| compound | space group | system | method | remark | result |
|---|---|---|---|---|---|
| ScHfSn | P4/nmm | (100) surface, 10.5 Å film | rev-vdW-DF2 | - | density of electronic states g(E) within roughly 0.2 eV on either side of the Fermi level 1.109 states/eV per atom |
| RhCo2 | Fd-3m | V_Rh^0 defect, 24-atom cell | HSE06 | - | density of electronic states g(E) within roughly 0.4 eV on either side of the Fermi level 0.372 states/eV per atom; spin polarization ratio near the Fermi energy -44.88 %; M_tot per cell 37.04 μ_B; max. atomic spin moment ms 2.182 μ_B |
| Au5Ag4Zn4 | I4/m | - | SG4 | doubtful: it includes the strain energy of another functional's geometry | ΔEf -0.13 eV/atom |
| RbKBrI | P4/mmm | Se_I defect, 1 in 8 | LDA | doubtful: it includes the strain energy of another functional's geometry | energy of substitution 3.18 eV |
| TlSbO4 | Cmmm | - | PBEsol | - | lowest optical phonon frequency at Γ (imaginary shown as negative) -38.36 cm-1 |
| Pd3Bi2S2 | I2_13 | Sb_Bi defect, 1 in 8 | PBEsol | - | density of electronic states g(E) within roughly 0.4 eV on either side of the Fermi level 0.282 states/eV per atom |
| CaTaGe (101) surface | P4/nmm | 7.2 Å film | AM05 | doubtful: it includes the strain energy of another functional's geometry | surface energy γ 1.83 J/m² |
| BaSr2Te2S | C2/c | - | r2SCAN+D3(BJ)+SOC | - | hole effective mass mh* harmonically averaged over directions 0.419 m_0; enthalpy of mixing ΔH_mix from the C2/c end members BaSr2S3 and BaSr2Te3 45.03 meV/atom |
| RuCo2GeSi2 (110) surface | P4mm | 6.1 Å film | PBEsol | - | density of electronic states g(E) within roughly 0.2 eV on either side of the Fermi level 0.533 states/eV per atom; max. atomic spin moment ms 0.000 μ_B |
| YSc2AlN4 | C2/m | Y_Al^0 defect, 32-atom cell, from the pure elements | PBEsol | - | E_f -1.26 eV |
| Pd3InSn2 (100) surface | Cmcm | 12.2 Å film | HISS | - | density of electronic states g(E) within roughly 0.2 eV on either side of the Fermi level 0.381 states/eV per atom |
| Ba3In2Bi3Sb | Cm | - | AM05 | doubtful: it includes the strain energy of another functional's geometry | ΔEf -0.71 eV/atom |
| Ca2N | - | (11-20) film, about 7 Å thick, with Ba for the outermost Ca | PBEsol | - | ⟨dNN⟩ 2.321 angstrom; thickness between the outermost atoms 6.002 angstrom; nearest-neighbor distance between a substituted site and the rest of the film 2.367 angstrom |
| Zn5SSe2Te2 | I-4m2 | - | r2SCAN+D4 | - | ΔEf -0.73 eV/atom |
| CdSn2As2 | R-3m | - | PBEsol | - | density of electronic states g(E) within roughly 0.4 eV on either side of the Fermi level 0.296 states/eV per atom |
| TiPtS4 | P-3m1 | - | rev-vdW-DF2 | - | density of electronic states g(E) within roughly 0.4 eV on either side of the Fermi level 0.246 states/eV per atom |
| VRh3 (111) surface | Pm-3m | 8.7 Å film | r2SCAN | - | vacuum work function 5.04 eV |
| BaAgZn2 | R-3m | N_i^0 defect, 32-atom cell | HSE06 | - | density of electronic states g(E) within roughly 0.4 eV on either side of the Fermi level 0.459 states/eV per atom |
| Y3Al2 | P4/mbm | neutral Al-on-Y antisite (6-fold site), 30-atom cell | PBEsol | - | density of electronic states g(E) within roughly 0.4 eV on either side of the Fermi level 1.167 states/eV per atom |
| ScRuGa | P-62m | V_Sc^0 defect, 27-atom cell | PBEsol | - | density of electronic states g(E) within roughly 0.4 eV on either side of the Fermi level 0.576 states/eV per atom |
| CuAg3Si2S2Se4 | P1 | - | HSE06 | - | ΔEf -0.40 eV/atom |
| SiSe2 | P-4m2 | sheet, 3 layers | SCAN+rVV10 | - | hole effective mass mh* harmonically averaged over directions 0.523 m_0 |
| Ca2Mn3ReO16 | Cm | - | r2SCAN+D3(BJ) | - | Mn–neighbour distance averaged over the 4 closest atoms 1.593 angstrom; Re–neighbour distance averaged over the 4 closest atoms 1.724 angstrom |
| FrRb2Br3 | P-3m1 | (10-10) surface, 17.1 Å film | PBEsol | - | EA 1.82 eV |
| Au8Zn2Sn | C2/m | - | PET-OMAD-S (machine-learned potential) | - | ΔEf -0.13 eV/atom |
| strontium carbonate | Ama2 | - | TM | doubtful | hole effective mass mh* harmonically averaged over directions 3.747 m_0 |
| AsTe2 | C2/m | - | vdW-DF-cx | - | theoretical Eg (direct) 0.453 eV |
| Hf3Zr3VBi2 | P31m | Ta substituting for Zr, 1 in 9 | r2SCAN | - | unit-cell edge length a 7.815 angstrom; unit-cell edge length c 3.768 angstrom; avg. dopant–NN distance (13 neighbors) 3.264 angstrom; relative change in mean atomic volume -0.856 % |
| PtAg15 | P-6m2 | neutral Ag interstitial, 32-atom cell, Ag-rich | HSE06 | doubtful: it includes the strain energy of another functional's geometry | E_f 3.86 eV |
| Cu2Cr3SbS8 | R-3m | neutral S-on-Cu antisite, 28-atom cell | PBEsol | - | density of electronic states g(E) within roughly 0.4 eV on either side of the Fermi level 0.405 states/eV per atom; spin polarization ratio near the Fermi energy 37.02 %; M_tot per cell 14.87 μ_B; max. atomic spin moment ms 2.471 μ_B |
| Mo2SeTe3 | P2/m | P_Se defect, 1 in 4 | TPSSh | doubtful: a missing or small moment may come from starting with too little spin, or none | theoretical energy separation between the highest filled and lowest empty states 0.000 eV; M_tot per cell 0.000 μ_B; max. atomic spin moment ms 0.000 μ_B |
| BeCu2I4 (101) surface | I-42m | 15.8 Å film | HISS+SOC | - | theoretical Eg (direct) 4.145 eV |